r2SCAN-D4//ωB97X-D3(BJ) run on vapor-phase ligand metathesis of SiBr4 with Ga(CH3)3 giving SiBr3CH3 and Ga(CH3)2Br (remark: not checked against measurements) finished: heat of reaction ΔH at 298 K = -100.8 kJ mol⁻¹
PW6B95-D3(BJ)//ωB97X-D3(BJ) run on gas-phase protolysis MoHCp2F + HF → MoCp2F2 + H2 (remark: the same calculation in ωB97M-V missed its lab check on transition metals' reaction enthalpies) finished: heat of reaction ΔH at 298 K = -17.3 kJ mol⁻¹
PW6B95-D3(BJ)//ωB97X-D3(BJ) run on protonolysis reaction WF4I2(g) + HI(g) → WF3I3(g) + HF(g) (remark: the same calculation in ωB97M-V missed its lab check on transition metals' reaction enthalpies) finished: heat of reaction ΔH at 298 K = 39.9 kJ mol⁻¹
PW6B95-D3(BJ)//ωB97X-D3(BJ) run on formation of RhH(GeH3)Cl(PF3) from RhCl(PF3) and GeH4 by gas-phase oxidative addition (remark: the same calculation in ωB97M-V missed its lab check on transition metals' reaction enthalpies) finished: heat of reaction ΔH at 298 K = -168.8 kJ mol⁻¹
PW6B95-D3(BJ)//ωB97X-D3(BJ) run on the gas-phase ligand exchange WOCl4 + In(CH3)3 → WO(CH3)Cl3 + In(CH3)2Cl (remark: not checked against measurements) finished: heat of reaction ΔH at 298 K = -60.1 kJ mol⁻¹
PBE0-D3(BJ)//ωB97X-D3(BJ) run on gas-phase reaction of Ta((CH3)3CN)(N(CH3)2)3 with Si2H6 to form the addition product Ta(SiH3NC(CH3)3)(N(CH3)2)3(SiH3) (remark: not checked against measurements) finished: heat of reaction ΔH at 298 K = -19.2 kJ mol⁻¹
r2SCAN-D4//ωB97X-D3(BJ) run on gas-phase abstraction Ir(EtCp)(CO)2 + O → Ir(cyclo[C(CHCH3)CHCHCHCH])(CO)2 + OH (remark: the same calculation in ωB97M-V missed its lab check on transition metals' reaction enthalpies) finished: heat of reaction ΔH at 298 K = -90.0 kJ mol⁻¹
PBE0-D3(BJ)//ωB97X-D3(BJ) run on protonolysis reaction W(OH)3Br2(g) + H2O(g) → W(OH)4Br(g) + HBr(g) (remark: the same calculation in ωB97M-V missed its lab check on transition metals' reaction enthalpies; strong spin-orbit coupling is left out) finished: heat of reaction ΔH at 298 K = 19.7 kJ mol⁻¹